an O vacancy with added H near the interface of amorphous ZrO2 on amorphous SiO2, 0.3 Å into the amorphous ZrO2 from interface 1 by TASK (remark: one site in one model; shallow levels aren't counted; the passivant doesn't stay bonded at the defect; includes a wider rearrangement of the stack; its depth differs with its charge) => stable charge with the Fermi level at the VBM of amorphous ZrO2 3 e, stable charge with the Fermi level at the CBM of amorphous ZrO2 -1 e
V_O defect in the interface region of a-ZrO2 on a-Al2O3, distance from interface 1 into the amorphous Al2O3: 0.1 Å by HISS (remark: one site in one model; shallow levels aren't counted; includes a wider rearrangement of the stack; a lower structure may be missing) => stable charge with the Fermi level at the VBM of amorphous ZrO2 2 e, stable charge with the Fermi level at the CBM of amorphous ZrO2 -1 e